tetragonal spinel CuFe₂O₄ was studied in r2SCAN+U, where its largest atomic moment equals 3.97 μB, its size of the spin polarisation at Fermi level equals 100 % and its lead of parallel spins over the best other order equals -69 meV per magnetic atom.